First-principles data

At the r²SCAN level, Au6Ga4La (P-6m2) (remark: metallic, and in good metals electrons carry most of the heat) shows a bulk over shear modulus of 3.98, a longitudinal sound speed of 3.43 km/s, a transverse sound speed of 1.49 km/s, a mean sound speed of 1.68 km/s, a Debye temperature of 189 K and a minimum lattice thermal conductivity of 0.51 W/(m K).

At the r²SCAN+rVV10 level, BaGaSb (P3m1) shows a shear modulus of 22.8 GPa, a Young's modulus of 57.3 GPa, a Poisson ratio of 0.26, a density of 5.73 g/cm³, a hydrostatic bulk modulus of 39.6 GPa and a universal anisotropy index of 2.1.

At the r²SCAN+rVV10 level, Bi2IS4Sb (C2/m) shows a mean electron mass of 0.21 electron masses.

At the r²SCAN level, Au6Cu5Zn (P2/m) shows a calculated band gap of 0.00 eV.

At the r²SCAN level, La2N5NbTi (Cmc21) shows an electrons per atom (filled shells, Nb 4d) of 2.9, a band centre from the valence band top (filled shells, Nb 4d) of -3.31 eV, an electrons per atom (filled shells, N 2p) of 4.0 and a band centre from the valence band top (filled shells, N 2p) of -2.20 eV.

At the r²SCAN level, GaSc8Sn2 (C2/m) shows an electrons per atom (filled shells, Sc 3d) of 1.9, a band centre from the Fermi level (filled shells, Sc 3d) of -1.20 eV, an electrons per atom (filled shells, Ga 4s) of 1.3, a band centre from the Fermi level (filled shells, Ga 4s) of -6.70 eV, an electrons per atom (filled shells, Ga 4p) of 2.9 and a band centre from the Fermi level (filled shells, Ga 4p) of -2.00 eV.

At the r²SCAN level, Ca12MgZn6 (Im-3) shows a shear modulus of 11.1 GPa, a Young's modulus of 29.0 GPa, a Poisson ratio of 0.31, a density of 2.50 g/cm³, a hydrostatic bulk modulus of 25.3 GPa and a universal anisotropy index of 0.00.

According to r²SCAN, Al4S7Sn (Pc) has an elastic constant (C46) of 0.2 GPa.

According to r²SCAN+U, Ac5Np2O12 (P1) has a magnetisation of 0.17 T.

According to r²SCAN, Al4Ga2PtY (P4/mmm) has a colour CIELAB (L*) of 78, a colour CIELAB (a*) of 0.00, a colour CIELAB (b*) of 2 and a colour CIELAB (C*) of 2.

According to r²SCAN, B4BaS7 (Pmn21) has an electron mass (along a) of 0.34 m_e, an electron mass (along c) of 0.79 m_e and an electron mass (along b) of 4.0 m_e.

According to r²SCAN+rVV10, AgAsCl6Tl2 (I4/m) has a mean Bader basin volume (Tl) of 31.5 Å³, a mean Bader basin volume (Ag) of 17.7 Å³, a mean Bader basin volume (As) of 13.9 Å³ and a mean Bader basin volume (Cl) of 27.6 Å³.